At the r²SCAN level, the (112̄0) face of Ge4 S4 Sn1 Te1 [R3m] (3.9 Å film) shows an electron affinity of 3.82 eV.

According to vdW-DF2, a sheet of In2S3 has an electron affinity of 5.39 eV.

At the HSE level, the (110) face of As1 B2 P1 [I4̄2d] (8.2 Å film) shows an electron affinity of 4.66 eV.

At the r²SCAN level, the (010) surface of PbO2 [Pnnm] (12.5 Å film) shows an electron affinity of 7.48 eV.

According to r2SCAN+rVV10, the (100) face of Ba1 Ni1 O2 [Cmcm] (5.6 Å film) has an electron affinity of 1.76 eV.

At the LDA level, the (112̄0) face of rhombohedral NaN₃ (10.9 Å film) shows an electron affinity of 1.67 eV.

At the HSE level, the (110) face of Ba2 O8 Zr3 [C2/m] (11.5 Å film) shows an electron affinity of 1.01 eV.

According to GGA-PBEsol, the (100) face of Mn1 Sn1 Te4 Tl2 [I4̄2m] (8.4 Å film) (remark: not the ground state) has an electron affinity of 4.54 eV.

At the HSE level, the (100) face of As1 Hg1 Sb1 Sr2 [Cmc2₁] (6.9 Å film) shows an electron affinity of 2.84 eV.

At the HSE level, the (001) face of Ge1 Mg1 Sr1 [Pnma] (16.9 Å film) shows an electron affinity of 2.07 eV.

According to GGA-PBEsol, the (010) face of Ga2 O7 Ti2 [P2₁/c] (4.9 Å film) has an electron affinity of 4.19 eV.

According to sX-LDA, the (100) face of Mg1 O3 Ti1 [P1̄] (10.0 Å film) has an electron affinity of 1.72 eV.

According to GAM, the (100) face of Ba2 Hg1 Sb2 [Cmc2₁] (9.7 Å film) has an electron affinity of 2.79 eV.

According to optB86b-vdW, the (101) face of Br1 Cl2 Cs1 Pb1 [P4/mbm] (9.4 Å film) has an electron affinity of 2.88 eV.

According to r2SCAN+rVV10, the (010) face of Al3 As5 In2 [Cm] (4.1 Å film) has an electron affinity of 3.59 eV.

According to GGA-PBEsol, the (110) surface of Mg2GeO4 [Pbam] (8.9 Å film) has an electron affinity of 3.44 eV.